crystal & symmetry & system & method & remark & result & observed \\
\hline
SrHf(BO3)2 & R-3 & (01-12) surface & r2SCAN+rVV10 & - & semilocal electron affinity χ = E$_{vac}$ − E$_{C}$ 1.87 eV; semilocal ionisation potential IP = E$_{vac}$ − E$_{V}$ 7.73 eV & - \\
monoclinic Sc$_{4}$N(24$\bar{1}$) surface & C2/c, #15 & - & r2SCAN+rVV10 & - & surface formation energy 1.3 J/m2 & - \\
Mn2Ru3Al4 & P-3m1 & (11-20) surface & r2SCAN & perhaps lowered by a distortion & surface formation energy 1.9 J/m2 & - \\
hexagonal Sc$_{2}$BiO & P6$_{3}$/mmc, #194 & - & r2SCAN+rVV10 & - & cell volume per atom 17 Å³/atom & - \\
cubic Bi$_{3}$Ga$_{5}$O$_{12}$ & Ia$\bar{3}$d, #230 & interstitial copper (Cu$_{\mathrm{i}}$) & r2SCAN, against HSE06's band edges & - & donor transition level below the conduction band minimum 0.80 eV; acceptor charge transition level referenced to the VBM 3.60 eV; depth of the deepest CTL from the closest band edge 1.27 eV & - \\
cubic PtInSn & F$\bar{4}$3m, #216 & - & r2SCAN & - & theoretical density 10.70 g cm⁻³; formation energy ΔE$_{cp}$ relative to the most competing phases -8 meV per atom; cohesive energy (E$_{coh}$) 4.32 eV per atom; density of states at the Fermi level 0.30 per eV per atom & - \\
tetragonal AgCuHgGeS$_{4}$ & I$\bar{4}$, #82 & - & HSE06 & - & calculated direct gap E$_{g}$^dir 1.07 eV; calculated band-gap energy (incl. SOC) 1.06 eV & - \\
lithium niobite (LiNbO$_{2}$) & - & - & HSE06 & - & formation energy from the elements -2.5 eV per atom & - \\
rhombohedral Pd$_{4}$Au$_{3}$ & R$\bar{3}$m, #166 & - & r2SCAN & - & cell volume per atom 16 Å³/atom & - \\
rhombohedral Mg$_{2}$TeBr$_{2}$ & R$\bar{3}$m, #166 & - & HSE06+D3 & - & formation energy from the elements -1.4 eV per atom & - \\
orthorhombic Ba$_{6}$Pd(010) surface & Pnma, #62 & - & r2SCAN & - & surface formation energy 0.3 J/m2 & - \\
rhombohedral PbBi$_{2}$S$_{4}$(0001) surface & R$\bar{3}$m, #166 & - & r2SCAN+rVV10 & - & surface formation energy 0.1 J/m2 & - \\
hexagonal SrAl$_{2}$As$_{2}$ & P6$_{3}$/mmc, #194 & - & r2SCAN & - & formation energy from the elements -0.8 eV per atom & - \\
cubic Rb$_{2}$KFeF$_{6}$ & Fm$\bar{3}$m, #225 & - & r2SCAN+U & - & theoretical density 3.61 g cm⁻³; formation energy ΔE$_{cp}$ relative to the most competing phases -16 meV per atom & - \\
cubic Cu$_{7}$Au(110) surface & Fm$\bar{3}$m, #225 & - & r2SCAN+rVV10 & - & surface formation energy 2.0 J/m2 & - \\
rhombohedral Sc$_{4}$IrPt$_{2}$ & R$\bar{3}$m, #166 & - & r2SCAN & - & cell volume per atom 19 Å³/atom & - \\
Ca3Co2O6 & R-3c & - & r2SCAN & - & Wulff shape elongation 1; flatness of the equilibrium crystal shape 1.082; relative area of the most exposed facet family in the Wulff construction 43 %; weighted surface energy γ̄ (Wulff shape) 1.22 J/m2; E$_{form}$ (5 nm NP) -2.264 eV per atom; Wadell sphericity of the Wulff polyhedron 0.95 & - \\
Ca8Mg8(NO4)(AsO4)7F8 & C2 & (201) surface & r2SCAN & perhaps lowered by a distortion & surface formation energy 0.8 J/m2 & - \\
α-Li$_{3}$BN$_{2}$ & - & - & r2SCAN & - & high-frequency dielectric constant ε$_{∞}$ (r2SCAN) 3.64 & - \\
Al4C2SeS & Pc & - & HSE06 & - & calculated band gap E$_{g}$ 3.4 eV & - \\
monoclinic SrZn(SO$_{3}$)$_{2}$ & P2$_{1}$/c, #14 & - & r2SCAN & - & magnetization M 0.0 μB/atom & - \\
trigonal Li$_{7}$Hg$_{2}$(10$\bar{1}$2) surface & P$\bar{3}$m1, #164 & - & r2SCAN & on (10−12), O nearest to Li, H to Hg & energy barrier for H$_{2}$O dissociation from the molecularly adsorbed state (r²SCAN) 0.32 eV; r2SCAN TS energy for H$_{2}$O dissociation relative to the gas-phase molecule and clean surface -0.418 eV & - \\
orthorhombic Y$_{4}$CuTe$_{3}$ & Cmmm, #65 & - & r2SCAN+rVV10 & - & formation energy from the elements -1.2 eV per atom & - \\
trigonal Li$_{2}$NiO$_{2}$ & P$\bar{3}$m1, #164 & - & r2SCAN+U & - & bulk modulus B$_{0}$ 129 GPa & - \\
c-Zr$_{3}$N$_{4}$(100) surface & I$\bar{4}$3d, #220 & - & r2SCAN & may be polar & surface formation energy 2.0 J/m2 & - \\
cubic PrCrF$_{6}$ & Fm$\bar{3}$m, #225 & - & r2SCAN+U & - & formation energy from the elements -3.7 eV per atom & - \\
CaAuBi & F-43m & - & HSE06 with spin-orbit coupling & - & HSE06 band gap reduction due to spin-orbit coupling 0.00 eV & - \\
ε-TiO(10$\bar{1}$1) surface & - & - & r2SCAN & - & work function Φ 3.5 eV & TiO (phase not stated): work function 4.7 eV (photoemission spectroscopy) \\
La2Ir2Sn & P4/mbm & face: (0 0 1), rich: La & r2SCAN+rVV10 & - & (001) surface energy γ for the lowest-energy termination at the lanthanum-rich limit 0.62 J/m2; work function of the most stable (001) termination in the La-rich limit 2.90 eV & - \\
triclinic Sr$_{16}$Y$_{7}$Bi$_{8}$GeO$_{48}$ & P1, #1 & - & r2SCANh & - & calculated band gap E$_{g}$ 0.9 eV & - \\
tetragonal Ta$_{2}$SiAs$_{3}$(001) surface & P$\bar{4}$m2, #115 & - & RPBE & - & ΔE_H (RPBE) 0.211 eV; energy of adsorption of CO (GGA-RPBE) -0.41 eV; RPBE ΔΔE_ads (H − CO) 0.62 eV & - \\
tetragonal Ga$_{4}$SnSb$_{2}$Te & I$\bar{4}$2m, #121 & - & HSE06+D3 & - & calculated band gap E$_{g}$ 1.0 eV & - \\